[r²SCAN] Cd₂SiGeP₃Bi [#1]: calculated Eg (direct) = 0.671 eV
[LDA] MoSe₂ [#11] (remark: doubtful): electronic density of states near the Fermi level (within about 0.2 eV) = 0.233 states/eV per atom